Computed values

With r2SCAN+rVV10, we obtain for ReAl6 [Cmcm] a spin polarisation of the current, negative for the minority spin of 0.0 %, a root-mean-square Fermi velocity of 5.64 10⁵ m/s, a lowest plasma frequency of any direction of 2.46 eV, a resistivity times mean free path of 28.9 10⁻¹⁶ Ω m², a resistivity times mean free path, along the best axis of 21.9 10⁻¹⁶ Ω m² and a resistivity times mean free path, along the worst axis of 48.4 10⁻¹⁶ Ω m².